First-principles data

r2SCAN+D4 predicts that NH4IO4 in I41/a has a formation enthalpy of -0.42 eV/atom. When it is measured, the formation enthalpy is -339 kJ/mol.
r²SCAN gives cubic MoRu₂Zn in No. 225 an atomic volume of 14.0 A^3/atom.
HSEsol predicts that tetragonal SrAg₂SnSe₄ in No. 121 (treated as non-magnetic) has a formation enthalpy of -0.79 eV/atom.
r²SCAN gives tetragonal Pd₂Cu₄Sn in No. 129 a mass density of 9.76 g cm⁻³, an E_hull (compound itself excluded from the hull) of 92 meV/atom, an atomization energy per atom of 4.00 eV/atom and a density of states at the Fermi energy of 0.30 per eV per atom.